Computed values

PET-OMAD-S (machine-learned potential) predicts that AgBi2S3Cl (P21/m) (-1% isotropic strain within the (001) plane) has a strain energy per atom of 0.919 meV/atom and a half-trace of the in-plane stress tensor (compression negative) of -0.662 GPa.